DFT results

When monoclinic Te₈Se [C2, no. 5] is calculated with LDA, the compression modulus is 44 GPa. When GaAlSb2 [P3m1] is calculated with PW91, the compression modulus is 47 GPa. When tetragonal La₃ScAl₂O₉ [P4/mmm, no. 123] is calculated with PET-OMat-S (machine-learned potential), the compression modulus is 177 GPa. When tetragonal Na₂Re₂AsP [P4mm, no. 99] is calculated with PET-OMat-S (machine-learned potential), the compression modulus is 59 GPa.